Simulation summary

r2SCAN run on V0.5La0.5Pd3 [Pm-3m], configurationally random alloy finished: formation energy per atom = -0.51 eV/atom
r2SCAN run on Cr2Y2Si2C [C2/m] finished: formation energy per atom = -0.59 eV/atom